PET-OMAD-S (machine-learned potential) gives Ru₂Ir₂Cu₃Al₇ [P4mm, #99] (+2.4% (100) biaxial strain, out-of-plane dimension fixed) a total energy per atom referenced to zero strain of 16.09 meV per atom and a mean in-plane normal stress in the tension-positive convention of 7.690 GPa. LDA predicts that Al₃In [Pm3̄m, #221] (+1.5% (111) biaxial strain, out-of-plane dimension fixed) (remark: doubtful) has a total energy per atom referenced to zero strain of 3.686 meV per atom. PBEsol gives WReO₆ [Pmma, #51] (uniaxial strain ∥ [100]: +3%) (remark: doubtful) a total energy per atom referenced to zero strain of 8.737 meV per atom. SevenNet-l3i5 (machine-learned potential) predicts that cubic Mn3Ga [Fm-3m] (-0.5% biaxial strain in the (001) plane) (remark: not the ground state) has a total energy per atom referenced to zero strain of 0.130 meV per atom and a mean in-plane normal stress in the tension-positive convention of -0.336 GPa. PBE gives Sn₂GeTe₃ [P3̄m1, #164] (+2.4% [11̄00] uniaxial strain, lateral dimensions fixed) a total energy per atom referenced to zero strain of 4.394 meV per atom and a stress along the uniaxial loading direction (positive for tension) of 1.810 GPa. PBE predicts that Ga₃AlO₆ [Cm, #8] (+3% shear deformation between [100] and [010]) has a total energy per atom referenced to zero strain of 2.872 meV per atom and a σ_shear of 2.902 GPa. rigid-ion Morse (force field) predicts that high-temperature clinoenstatite (MgSiO3) [C2/c] (-3% biaxial strain in the (001) plane) has a total energy per atom referenced to zero strain of 10.70 meV per atom and a mean in-plane normal stress in the tension-positive convention of -5.564 GPa. MS2 gives a two-dimensional crystal of GST-124 (GeSb₂Te₄) (biaxially strained in plane by +1.5%) a total energy per atom referenced to zero strain of 3.148 meV per atom and an avg. in-plane σ2D (tension > 0) of 1.683 N/m. GFN1-xTB (tight binding) predicts that wurtzite aluminium arsenide (-3% equibiaxial strain in (0001)) has a total energy per atom referenced to zero strain of 18.08 meV per atom and a mean in-plane normal stress in the tension-positive convention of -4.668 GPa. MACE-MPA-0 (machine-learned potential) gives ScCrFeCoO6 [R3] (+2.25% shear strain between [1-100] and [0001]) a total energy per atom referenced to zero strain of 1.424 meV per atom and a σ_shear of 1.915 GPa. GFN1-xTB (tight binding) predicts that Ga₂AlAs₃ [Cm, #8] (uniaxial strain ∥ [100]: -0.5%) has a total energy per atom referenced to zero strain of 0.145 meV per atom and a stress along the uniaxial loading direction (positive for tension) of -0.395 GPa. GFN1-xTB (tight binding) predicts that Si₂GeSn [Pmm2, #25] (-2.4% equibiaxial strain in (001)) has a total energy per atom referenced to zero strain of 8.258 meV per atom and a mean in-plane normal stress in the tension-positive convention of -2.372 GPa.